crystal; system; method; remark; result
gaseous Ta(NEtMe)2; name: bis(ethylmethylamido)tantalum; ωB97X-D3(BJ); -; zero-point energy 6.026 eV
gaseous MoBr2(CO)⁺; quartet, cation of: dibromo(carbonyl)molybdenum; ωB97X-D3(BJ); -; "zero-point energy 0.260 eV; lowest harmonic wavenumber 55 cm-1; highest harmonic wavenumber 2300 cm-1"
gaseous SiO(OH)2; name: dihydroxooxosilicon; ωB97X-D3(BJ); -; "zero-point energy 0.909 eV; lowest harmonic wavenumber 326 cm-1; highest harmonic wavenumber 3901 cm-1"
gaseous InFBr2; name: dibromofluoroindium; ωB97X-D3(BJ); -; zero-point energy 0.091 eV
gaseous MoCl4(OiPr)⁺; singlet, cation of: tetrachloro(isopropoxo)molybdenum; ωB97X-D3(BJ); the ion is at best metastable; zero-point energy 2.867 eV
gaseous TaO(OH); name: hydroxooxotantalum; ωB97X-D3(BJ); -; zero-point energy 0.430 eV
gaseous nHexNH2⁺; doublet, cation of: hexylamine; ωB97X-D3(BJ); -; zero-point energy 5.626 eV
gaseous Bi(NMe2)2; name: bis(dimethylamido)bismuth; ωB97X-D3(BJ); -; zero-point energy 4.443 eV
gaseous TiCl3(NH2)⁻; doublet, anion of: amidotrichlorotitanium; ωB97X-D3(BJ); -; "zero-point energy 0.752 eV; lowest harmonic wavenumber 78 cm-1; highest harmonic wavenumber 3644 cm-1"
gaseous OsBr4; name: osmium tetrabromide; ωB97X-D3(BJ); a ground state's spin is unsure; "zero-point energy 0.091 eV; lowest harmonic wavenumber 52 cm-1; highest harmonic wavenumber 306 cm-1"
gaseous CBrI2⁺; singlet, cation of: bromodiiodomethyl radical; ωB97X-D3(BJ); -; zero-point energy 0.164 eV
gaseous MoPhCl5; name: pentachloro(phenyl)molybdenum; ωB97X-D3(BJ); -; zero-point energy 2.676 eV
gaseous IrBr(CO)3; name: bromotricarbonyliridium; ωB97X-D3(BJ); -; "zero-point energy 0.722 eV; lowest harmonic wavenumber 44 cm-1; highest harmonic wavenumber 2277 cm-1"
gaseous CuF(NH2)⁺; triplet, cation of: amidofluorocopper; ωB97X-D3(BJ); a ground state's spin is unsure; "zero-point energy 0.711 eV; lowest harmonic wavenumber 151 cm-1; highest harmonic wavenumber 3532 cm-1"
gaseous CClBr2I⁺; doublet, rearranged, cation of: dibromochloroiodomethane; ωB97X-D3(BJ); the ion is at best metastable; "zero-point energy 0.211 eV; lowest harmonic wavenumber 118 cm-1; highest harmonic wavenumber 872 cm-1"
gaseous Al(CF3); name: (trifluoromethyl)aluminium; ωB97X-D3(BJ); -; "zero-point energy 0.345 eV; lowest harmonic wavenumber 110 cm-1; highest harmonic wavenumber 1207 cm-1"
gaseous SiMeEt⁻; doublet, anion of: ethyl(methyl)silicon; ωB97X-D3(BJ); -; zero-point energy 2.718 eV
gaseous Pt(CO)2(NCMe); name: (acetonitrile)dicarbonylplatinum; ωB97X-D3(BJ); -; zero-point energy 1.706 eV
gaseous BS; name: boron monosulfide; ωB97X-D3(BJ); -; "zero-point energy 0.076 eV; harmonic wavenumber 1229 cm-1"
gaseous HfF(NMe2)⁻; doublet, anion of: (dimethylamido)fluorohafnium; ωB97X-D3(BJ); -; zero-point energy 2.229 eV
gaseous FeH(CO)2⁺; triplet, cation of: dicarbonylhydridoiron; ωB97X-D3(BJ); "a ground state's spin is unsure; a structure keeps a stray imaginary mode"; "zero-point energy 0.574 eV; highest harmonic wavenumber 2324 cm-1"
gaseous Zn(SH)2; name: bis(sulfanyl)zinc; ωB97X-D3(BJ); -; "zero-point energy 0.495 eV; lowest harmonic wavenumber 101 cm-1; highest harmonic wavenumber 2743 cm-1"
gaseous GeCl3(StBu)⁺; doublet, cation of: (tert-butanethiolato)trichlorogermane; ωB97X-D3(BJ); -; zero-point energy 3.501 eV
gaseous AlMe2(nPr)⁺; doublet, cation of: dimethyl(propyl)aluminium; ωB97X-D3(BJ); -; zero-point energy 4.450 eV
gaseous W(C6H6)2; name: bis(benzene)tungsten; ωB97X-D3(BJ); -; zero-point energy 5.572 eV
gaseous Se(vinyl)Cl; name: chloro(vinyl)selenium; ωB97X-D3(BJ); -; "zero-point energy 1.200 eV; lowest harmonic wavenumber 134 cm-1; highest harmonic wavenumber 3270 cm-1"
gaseous As(OEt)2; name: diethoxoarsenic; ωB97X-D3(BJ); -; zero-point energy 3.850 eV
gaseous Be(OH); name: hydroxoberyllium; ωB97X-D3(BJ); -; zero-point energy 0.351 eV
gaseous In(NH2); name: amidoindium; ωB97X-D3(BJ); -; zero-point energy 0.623 eV
gaseous AlBr3(NHMe2)⁺; doublet, cation of: tribromo(dimethylamine)aluminium; ωB97X-D3(BJ); -; zero-point energy 2.736 eV
gaseous InMe2(hfac)⁺; doublet, cation of: (hexafluoroacetylacetonato)dimethylindium; ωB97X-D3(BJ); -; zero-point energy 3.748 eV
gaseous NiCl2(py)⁺; doublet, cation of: dichloro(pyridine)nickel; ωB97X-D3(BJ); a ground state's spin is unsure; zero-point energy 2.572 eV